- wurtzite GaN in P63mc, O on N's site next to P on N's site, charge +1: DFT (r2SCAN) (remark: such values missed their lab check, which had only other elements) initial-state Ga 2p binding-energy shift from the perfect crystal (one atom 1.4 Å from the defect's centre) 0.92 eV, initial-state Ga 2p binding-energy shift from the perfect crystal (one atom 2.4 Å from the defect's centre) 0.51 eV, initial-state Ga 2p binding-energy shift from the perfect crystal (mean over 2 atoms 2.5 Å from the defect's centre) 0.86 eV, initial-state Ga 2p binding-energy shift from the perfect crystal (mean over 2 atoms 3.4 Å from the defect's centre) 0.41 eV, initial-state Ga 2p binding-energy shift from the perfect crystal (one atom 3.5 Å from the defect's centre) 0.77 eV